First-principles data

DFT-r2SCAN gives an O atom (bonded to 2 In, 1 Ga and 1 Zn; 3.65 Å from the defect) at an O vacancy holding two H (charge +2; as one H on metal and a hydroxyl; the missing O was bonded to 1 In, 1 Ga and 2 Zn; nearest metals Ga at 1.8 Å, In at 2.1 Å, Zn at 2.4 Å, Zn at 2.5 Å and In at 3.5 Å) in amorphous InGaZnO4 (cooled at 270 K/ps) (remark: not checked against measurements; a learned potential made the glass; without the cell's charged background, about 0.2 eV higher per unit of positive charge; with the core hole its sign may differ) an initial-state O 1s binding-energy shift (relative to its element's mean in the defect-free film) of 0.93 eV and an initial-state O 1s binding-energy shift (relative to the same atom without the defect) of 0.43 eV.